Simulation summary

At the HSE12+SOC level, MgCu₂SiSe₂Te₂ (space group #42) shows a calculated bandgap of 1.7 eV.
According to HSE06, AlBN₂ (space group #156) (+1% biaxial strain in the (0001) plane, other dimensions held) has a calculated bandgap of 5.7 eV.
According to HSE06, InSbGeTe₄ (space group #160) has a calculated bandgap of 0.4 eV.
At the GW (G₀W₀@r2SCAN) level, ordered ZnS₀.₈Te₀.₂ (space group #156) shows a calculated bandgap of 1.4 eV.
According to HSE06, ZrSrO₃ (space group #12) has a calculated bandgap of 5.3 eV.
According to HSEsol, Ag₅Hf (space group #123) (+2% biaxial strain in the (001) plane, other dimensions held) has a calculated bandgap of 0.0 eV.
According to r2SCANh, Cu₂AgPSe₄ (space group #121) has a calculated bandgap of 1.3 eV.
At the HSE06 level, Ru₃Ta₂Sc (space group #123) shows a calculated bandgap of 0.0 eV.
At the HSE06 level, Ga₃Ni₃Co₃Zr₂Hf (space group #44) shows a calculated bandgap of 0.0 eV.
According to SOGGA11-X, AgSrO₂ (space group #12) (-1.2% uniaxial strain along [001]) has a calculated bandgap of 3.3 eV.
At the HSE12s level, Nb₂PdS₄Se₂ (space group #12) (-0.5% uniaxial strain along [010]) shows a calculated bandgap of 0.0 eV.
At the HSE06 level, cubic CaSiO3 perovskite (space group Pm-3m) (+1% uniaxial strain along [001]) shows a calculated bandgap of 5.8 eV.
At the PBEsol level, CuPt₇ (space group #225) shows a calculated bandgap of 0.0 eV.
According to HSE12s, NiTaSi (space group #216) (at 20 GPa) has a calculated bandgap of 0.0 eV.
At the HSE06+D3(BJ) level, LiTeO₃F (space group #12) shows a calculated bandgap of 4.4 eV.
At the GW (G₀W₀@r2SCAN) level, BiBa₄AsO₈ (space group #65) shows a calculated bandgap of 3.0 eV.